crystal & symmetry & system & method & result \\
\hline
B19 VPt & Pmma & (100) surface & r2SCAN & work function 4.62 eV \\
SrCa$_4$Au$_2$O$_8$ & I4/mmm & - & r2SCAN & volume 13.6 Å³ per atom \\
Sb(BF$_4$)F$_4$ & P2$_1$/c & - & r²SCAN+rVV10 & hole self-trapping energy 2.05 eV; depth of the self-trapped hole's level 4.64 eV \\
Hf$_3$SnO$_8$ & P2 & - & r2SCAN & formation energy -3.29 eV per atom \\
corundum-type indium(III) oxide & R-3c & carriers: electrons & PBEsol, with HSE06's band energies & electron mobility from full matrix elements, along the best axis 500 cm²/(V s); electron mobility in the basal plane, where the crystal is tetragonal, trigonal or hexagonal 500 cm²/(V s); electron mobility along c, where the crystal is tetragonal, trigonal or hexagonal 450 cm²/(V s); weighted electron mobility, the mobility times the density-of-states mass to the power 3/2 46 cm²/(V s); momentum relaxation time of electrons 60 fs; size of the Seebeck coefficient with 10¹⁸ electrons per cm³, by that model 240 μV/K \\
La$_3$Mg$_7$Sn$_4$ & C2/m & - & r²SCAN+rVV10 & shear modulus 35 GPa; Young's modulus 86 GPa \\
Pb$_8$Zr$_5$Ti$_3$O$_{24}$ & Pm & In$_{Zr}$ center & the study of a defect (r²SCAN, along one configuration coordinate) & width of the defect's emission band at half its height, at 300 K 0.56 eV; defect's Huang-Rhys factor 18.4 \\
Ba$_6$PtTi$_5$O$_{18}$ & P3m1 & ion: O, by: vacancy, directions: 1 & a learned potential (on structures that it relaxed and DFT didn't) & migration barrier for O by vacancies along the easiest path, by a learned potential 1.52 eV \\
Zr$_3$Ti$_2$Si$_3$ & P6$_3$/mcm & (10-10)-oriented surface & PBEsol & surface energy 2.33 J/m² \\
monazite-type holmium phosphate & - & (130)-oriented surface & r2SCAN & surface energy 0.81 J/m² \\
LiSr$_2$Ga$_7$ & C222 & (001)-oriented surface & r2SCAN & surface energy 0.88 J/m² \\
Ni$_3$Cu & I4/mmm & S$_{i}$ center & r2SCAN & binding energy of one added S atom -1.69 eV; volume that one added S atom takes up 18.7 Å³; change of the cell's net moment with one S atom added -1.67 μB \\
rubidium metatitanate (Rb$_2$TiO$_3$) & Cmce & - & r2SCAN & static permittivity that screens a point charge 7.7 \\
Ti$_2$Si & I4/mcm & - & r2SCAN & formation energy -0.71 eV per atom \\
Pd3Sb & Pmma & (100) surface & r2SCAN & surface energy 1.03 J/m² \\
Nb$_3$Ni$_2$ & I4/mmm & - & r²SCAN+rVV10 & shear modulus 52 GPa; Young's modulus 144 GPa \\